| formula | space group | theory | result |
|---|---|---|---|
| Na$_{4}$Pa$_{3}$ScSe$_{8}$ | R-3m, rhombohedral | r2SCAN+rVV10 | E_above_hull 28 meV per atom; cohesive energy of the solid 4.76 eV per atom; crystallographic density D$_{x}$ 6.10 g/cm^3; E$_{form}$ (SOC) -1.573 eV per atom |
| La3Pd2Al4 | C2/m | r²SCAN | real part of the dielectric function at 633 nm -5.4; imaginary part of the dielectric function at 633 nm 17 |
| rock-salt LuSe | - | r²SCAN | mean atoms-in-molecules (AIM) charge on Lu 1.65 e; mean atoms-in-molecules (AIM) charge on Se -1.65 e |
| AuBiCl$_{6}$ | P-1, triclinic | r2SCAN+rVV10 | closest Au–Cl contact distance 2.29 angstrom; closest Bi–Cl contact distance 2.61 angstrom |
| AuHgTe$_{2}$Tl | P2/c, monoclinic | r2SCAN+rVV10 | barycentre of the filled part of the Au 5d band referenced to the Fermi energy -4.07 eV; number of 5s electrons per tellurium atom in filled states 1.9; barycentre of the filled part of the Te 5s band referenced to the Fermi energy -11.30 eV; number of 5p electrons per tellurium atom in filled states 4.5; barycentre of the filled part of the Te 5p band referenced to the Fermi energy -2.65 eV |
| Ti3Rh2Au | P4/mmm | r²SCAN | reflectance (λ = 450 nm) 47 %; reflectance (λ = 550 nm) 47 %; reflectance (λ = 633 nm) 54 %; reflectance (λ = 650 nm) 56 % |
| Mg4RhAu3 | P4/mmm | r²SCAN | CIE L* 90; CIELAB a* 1; CIELAB b* (+ yellow, − blue) 1; chroma C* 2 |
| CoMg$_{6}$MnO$_{8}$ | P4/mmm, tetragonal | r2SCAN+U | shear elastic modulus 115 GPa; modulus of elasticity 282 GPa; Poisson's ratio 0.22; crystallographic density D$_{x}$ 4.20 g/cm^3; bulk modulus B 169 GPa; Ranganathan–Ostoja-Starzewski anisotropy index 0.14 |
| NiRh$_{2}$Sc$_{6}$ | Fmmm, orthorhombic | r²SCAN | local magnetic moment on Ni 0.49 μB; local magnetic moment on Rh 0.16 μB |
| Cu$_{2}$HgO | I4$_{1}$/amd, tetragonal | r²SCAN | calculated minimum vertical gap between the valence and conduction bands 1.04 eV; calculated electronic band gap E$_{g}$ with SOC included 0.90 eV |
| Ba2Ni4Ga3Sn | P-4m2 | r²SCAN | resistivity–mean free path product along the worst axis 47.4 ×10⁻¹⁶ Ω m² |
| InOY$_{3}$ | Ama2, orthorhombic | r2SCAN+rVV10 | mean atoms-in-molecules (AIM) charge on Y 1.37 e; mean atoms-in-molecules (AIM) charge on In -2.43 e; mean atoms-in-molecules (AIM) charge on O -1.47 e |
| BaGeS$_{4}$Sr | P2$_{1}$/m, monoclinic | r2SCAN+rVV10 shifted to the HSE06 gap | n$_{∞}$ 2.19; optical permittivity ε$_{opt}$ 4.79; real part of the complex refractive index at 589 nm 2.27; optical anisotropy Δn in the long-wavelength limit 0.049; Δn(589 nm) 0.050; Abbe number 20 |
| LaInO3 | R-3c | r²SCAN | m$_{h}$* (ab plane) 1.7 m_0; hole effective mass along [001] 1.1 m_0 |
| FrGa$_{3}$ | I-4m2, tetragonal | r2SCAN shifted to the HSE06 gap | index of refraction at 589 nm for light polarized perpendicular to the c-axis 4.20; n$_{c}$(589 nm) 5.58 |
| CuO$_{3}$Se | P-1, triclinic | r²SCAN | compression modulus 25 GPa |
| FeGa$_{3}$Y$_{2}$ | P6$_{3}$/mmc, hexagonal | r²SCAN | density of states at the Fermi energy 0.53 per eV per atom |
| Rh$_{9}$TiV$_{2}$ | P4/mmm, tetragonal | r²SCAN | CIE L* 89; CIELAB a* -2; CIELAB b* (+ yellow, − blue) 0.00; chroma C* 2 |
| PuSe$_{3}$Tl$_{2}$ | C2/m, monoclinic | r2SCAN+rVV10 | number of 4p electrons per selenium atom in filled states 4.4; Se 4p-band center vs. VBM (occupied states) -2.11 eV |
| AlGe$_{2}$YZn | P3m1, trigonal | r²SCAN | calculated band-gap energy 0.0 eV |
| GeSb$_{7}$Ti$_{4}$ | Pm, monoclinic | r²SCAN | Ti 3d contribution to N(E$_{F}$) in states per eV per Ti atom 0.71; Ge 4s contribution to N(E$_{F}$) in states per eV per Ge atom 0.040; Ge 4p contribution to N(E$_{F}$) in states per eV per Ge atom 0.11; Sb 5s contribution to N(E$_{F}$) in states per eV per Sb atom 0.018; Sb 5p contribution to N(E$_{F}$) in states per eV per Sb atom 0.14 |
| Sc3SnB | Pm-3m | r²SCAN | calculated electronic band gap E$_{g}$ with SOC included 0.00 eV |
| AgRhS$_{3}$Sn | Cmcm, orthorhombic | r²SCAN | density of states at the Fermi energy 0.15 per eV per atom |
| CuO$_{6}$WZn$_{2}$ | P1, triclinic | r2SCAN+U | largest magnetic moment from the spin density integrated over an atomic sphere 0.70 μB |